crystal; space group; method; result
YMgAuO3; R3m; r²SCAN; theoretical minimum direct band gap 3.20 eV
O24 Sb7 Y9; #146; HSE06; "theoretical minimum direct band gap 4.06 eV; theoretical band gap in the presence of spin-orbit coupling 4.01 eV"